Calculated properties

RPBE predicts that GB diffusion of Ca in the Σ5 (210)[001] symmetric tilt GB of fcc Rh (remark: the same calculation in r2SCAN missed its lab check) has a ΔE for moving the solute from its most stable bulk Rh site to the segregation site (negative = downhill) of -1.93 eV.